Simulation summary

Pd4Au3In2 (space group C2/m), (100) surface, 8.3 Å film by WC -> D(E) averaged from about 0.2 eV below to about 0.2 eV above E<sub>F</sub> 0.483 states/eV per atom
rutile IrO<sub>2</sub>, (100) facet, 11.2 Å film by DFT-LDA -> D(E) averaged from about 0.2 eV below to about 0.2 eV above E<sub>F</sub> 0.782 states/eV per atom
tetragonal yttrium aluminum silicide (YAlSi) (space group I4<sub>1</sub>md), (110) facet, 7.2 Å film by r²SCAN -> D(E) averaged from about 0.2 eV below to about 0.2 eV above E<sub>F</sub> 0.427 states/eV per atom
tetragonal titanium indium antimonide (Ti<sub>5</sub>In<sub>2</sub>Sb) (space group I4/mmm), (100) facet, 6.2 Å film by WC -> D(E) averaged from about 0.2 eV below to about 0.2 eV above E<sub>F</sub> 1.298 states/eV per atom
CeTiGe (space group I4/mmm) by HISS -> D(E) averaged from about 0.2 eV below to about 0.2 eV above E<sub>F</sub> 0.321 states/eV per atom, spin polarisation in the vicinity of the Fermi level 56.47 %, maximum site-projected spin moment 1.226 μB
cubic scandium aluminum oxide (Sc<sub>6</sub>Al<sub>2</sub>O) (space group Fm-3m), (111) facet, 5.1 Å film by r²SCAN -> D(E) averaged from about 0.2 eV below to about 0.2 eV above E<sub>F</sub> 1.216 states/eV per atom
Ti2PtAgAl2 (space group P-6m2, no. 187), (11-20) slab, 6.6 Å film by HSE -> D(E) averaged from about 0.2 eV below to about 0.2 eV above E<sub>F</sub> 0.665 states/eV per atom
intermetallic Au<sub>3</sub>Ag<sub>6</sub>In<sub>2</sub>, (001)-oriented slab, about 10 Å thick (on the ordered crystal's own axes) by GGA-PBEsol (remark: doubtful) -> D(E) averaged from about 0.2 eV below to about 0.2 eV above E<sub>F</sub> 0.301 states/eV per atom
orthorhombic intermetallic CoNi<sub>2</sub> (space group Immm), (001) facet, 11.0 Å film by HSE (remark: doubtful: the cells may be in different spin or electronic states, so their differences needn't come from the stated change) -> D(E) averaged from about 0.2 eV below to about 0.2 eV above E<sub>F</sub> 0.289 states/eV per atom, spin polarisation in the vicinity of the Fermi level -27.69 %, maximum site-projected spin moment 2.152 μB
tetragonal palladium phosphide (Pd<sub>4</sub>P) (space group I4<sub>1</sub>/a), (110) facet, 5.4 Å film by v2-sregTM -> D(E) averaged from about 0.2 eV below to about 0.2 eV above E<sub>F</sub> 0.445 states/eV per atom
SrAu2AgGe (space group Imm2), (010) surface, 9.0 Å film by r2SCAN+D3(BJ)-ATM -> D(E) averaged from about 0.2 eV below to about 0.2 eV above E<sub>F</sub> 0.404 states/eV per atom
LaPtGe3 (space group P2/m), (110) surface, 12.0 Å film by r2SCAN+SOC -> D(E) averaged from about 0.2 eV below to about 0.2 eV above E<sub>F</sub> 0.347 states/eV per atom